Simulation summary

ScHf2AuN (P4/mmm); DFT-r2SCAN; formation energy -1.14 eV/atom